DFT results

r²SCAN+rVV10 predicts that the reaction C3H8(g) → CH(CH3)2* + H* (dissociative adsorption; CH(CH3)2 goes to the In atom and H to the N atom) at two top atoms that face each other across a trough (bare In and bare N) on clean (101̄0) face of InN (1.61 nm² cell) (remark: this method missed its lab check on barriers) has an activation energy from the adsorbed state of 0.80 eV, a transition-state energy relative to the separated reactants of 0.30 eV, a ΔE‡_rev of 1.53 eV and an overall energy barrier (largest rise from any state to a later one) of 0.80 eV.
HSE06 ΔSCF on r²SCAN+rVV10 geometries predicts that a surface Si atom (bonded to 3 Si, and to Br of the adsorbate; 0.1 Å below the adsorbate-free surface's top heavy atom) beside reacted Br2 (split into 2 × Br (on Si)) on Si(111), with one H on each top Si atom (coverage 0.87 per nm²) (remark: its lab check passed, but had no case like this; other products may be lower) has a Si 2p3/2 binding energy (referenced to the vacuum level of the adsorbate-free surface, calibrated to one measured line) of 104.80 eV and a ΔE_B(Si 2p3/2) relative to the substrate line of 0.74 eV.
rev-vdW-DF2 gives the reaction Ru(acac)2(CO)2* → Ru(CH3C(O)CC(CH3)O)(acac)(CO)2* + H* on Al-terminated RuAl(100) precovered with 2.5 CH3 per nm² (1.61 nm² cell, acac: acetylacetonate) (remark: the barrier may be far too high, as the path may not begin at the reactant's lowest pose) a C-H bond length in the transition state (breaking bond) of 1.52 Å, a magnitude of the TS imaginary frequency with the slab atoms held fixed of 1150 cm^-1, a net Bader charge of the adsorbate at the transition state of -3.15 e and a ZPE(TS) − ZPE(reactant state) of -0.18 eV.
r²SCAN+rVV10 predicts that SiMe3(NHSiMe3) adsorbed on bare rutile TiO2(110) (coverage 0.87 per nm², intact) (remark: not checked against measurements; depends on the slab's thickness) has an adsorption energy (negative if bound) of -1.39 eV.
r²SCAN gives W₅Si₃ (space group I4/mcm) (W5Si3-type structure, in tension along [001], other stresses relaxed) a tensile modulus at low strain of 379 GPa.
r²SCAN+rVV10 predicts that the ligand transfer F* + SiCl3(CH3) → Cl* + SiFCl2(CH3), which hands Cl to a top Mg atom (originally bonded to 5 F) on MgF₂(110) surface (1.58 nm² cell) (remark: this method missed its lab check on barriers) has an activation energy from the adsorbed state of 0.84 eV, a transition-state energy relative to the separated reactants of -0.10 eV and an energy barrier of the back reaction from the adsorbed products of 0.59 eV.
RPBE on r²SCAN geometries gives the Hf recoil in HfO₂ (monoclinic baddeleyite structure, axes a < b < c, β = 99°, bonded to 7 O, 192-atom cell at 0 K, kicked along [0.39 -0.19 -1], 57° from pointing at a bonded neighbour, on a line that passes 1.2 Å from the O atom 3.5 Å ahead, one trajectory after a recoil of 42.8 eV) (remark: not checked against measurements) a stored energy of the relaxed damage of 2.84 eV.
r²SCAN predicts that a Hf atom (bonded to 5 O at 2.01 to 2.20 Å and 1 Ti at 3.43 Å; 2.5 Å from the defect's centre; 2.8 Å into the orthorhombic Hf0.5Zr0.5O2 from the electrode's outer plane that the polarization points away from) at an O vacancy (1.4 Å outside the electrode's outer plane that the polarization points away from) in a stack of TiN(111)/o-Hf₀.₅Zr₀.₅O₂/TiN(111) capacitor (remark: one small model of the interface; the stack's own moments are left out) has a ground-state Bader charge of Hf of 1.99 e and a core-hole-induced increase in on-site electron occupation for bands within about 1 eV of E_F of 0.58.
r²SCAN+rVV10 predicts that the band of the umbrella of CH3 bonded to Al (one mode per cell) at the reacting site after the step AlMe2(OiPr) → AlMe(OiPr)* + Me* on Mo(110) with no preadsorbed species (1.1 nm² cell) (remark: such values missed their lab check in r2SCAN+rVV10; the product may have lower forms) has a vibrational frequency in the harmonic approximation of 1189 cm^-1 and a harmonic vibrational frequency upon H-to-D isotopic substitution of 930 cm^-1.
B3LYP-D4/C-PCM with no outer waters gives [Fe(C₁₀H₁₃N₂O₈)(H₂O)] in aqueous solution (distorted octahedral, sextet, ligand bound by 2 amine N and 3 carboxyl O, protonated at carboxyl O; ligand, in any protonation state: ethylenediaminetetraacetate) a length of the shortest bond between Fe and a carboxyl O of the ligand of 1.956 Å, a longest bond distance between Fe and a carboxyl O of the ligand of 1.986 Å, a minimum Fe–N_amine distance of 2.205 Å, a longest ligand Fe–N(amino) bond distance of 2.322 Å and a Fe–OH₂ distance of 2.089 Å.
PBEsol on r²SCAN geometries gives Ta on Re's site at the I2 stacking fault on (0001) in Re (space group P63/mmc) (remark: not checked against measurements) a segregation energy at the site closest to the fault plane (negative = bound) of -0.434 eV.
RPBE predicts that phosphorus hopping between interstitial positions in Ni (space group Fm3̄m) (ferromagnetic, at the highest saddle for diffusion in three dimensions, P next to 6 Ni) has a shortest phosphorus-nickel distance of 1.95 Å, a distance between the P atom and the closest Ni site of the perfect lattice of 1.27 Å and a P jump distance of 2.51 Å.